Computed values

1. Ni3Sb2Te2 [Cm]: r²SCAN nearest neighbours (Ni–Te) 2.55 Å, nearest neighbours (Ni–Sb) 2.56 Å
2. La3Al4 [Immm]: r²SCAN reflectance (450 nm) 53 %, reflectance (550 nm) 53 %, reflectance (633 nm) 53 %, reflectance (650 nm) 52 %